Calculated properties

| Crystal | Symmetry | Case | Method | log₁₀ of the MD-simulated 600 K Cu self-diffusivity D* (defect-free lattice, DFT-corrected machine-learning potential, may be an upper limit) [cm²/s] | Activation energy for Cu diffusion in the perfect crystal from MD with a DFT-corrected potential [eV] |
|---|---|---|---|---|---|
| Sr7Cu6Ti6O17S6 | Immm, #71 | element: Cu, temperature: 600, vacancies: 0 | PET-MAD corrected by r2SCAN+U, by classical dynamics | -5.93 | 0.30 |